Computed values

crystal & system & theory & remark & result \\
\hline
monoclinic hafnium dioxide & complex formed by indium replacing hafnium and nitrogen replacing oxygen, charge state +3, total spin 1/2, O site with CN = 3 (avg. O–Hf 2.08 Å), point group ≈ C1 & HSE & - & total hafnium spin population 0.01 electrons; total indium spin population 0.00 electrons; total nitrogen spin population 0.66 electrons; total oxygen spin population 0.33 electrons \\
amorphous In-Ga-Zn oxide (In:Ga:Zn = 2:1:1) & O atom (neighbours Ga at 1.89 Å (which has 3 O), Zn at 1.98 Å (4 O), In at 2.09 Å (5 O); 2.6 Å from the defect) at an O vacancy (charge 0; the missing O was bonded to 2 In and 1 Ga; nearest metals Ga at 1.6 Å, In at 1.7 Å, In at 2.2 Å, Zn at 3.8 Å and In at 3.9 Å) & LAK with a full core hole on r2SCAN geometries & such values missed their lab check; a learned potential made the glass & O K-edge XANES onset shift (same atom, with defect minus without) -0.94 eV; shift in the center of gravity of the O K-edge absorption relative to the same atom without the defect -0.07 eV \\